Simulation summary

At the rev-vdW-DF2 level, Ir(cod)Cp adsorbed on Ir(111) precovered with 7.4 O per nm² (1.61 nm² cell, cod: 1,5-cyclooctadiene) shows a minimum adsorbate–surface C–Ir distance of 2.18 Å, a maximum Ir–C bond distance in the adsorbate of 2.33 Å, a max. C-C bond length (adsorbate) of 1.54 Å and a d_C–H of the adsorbed species of 1.17 Å.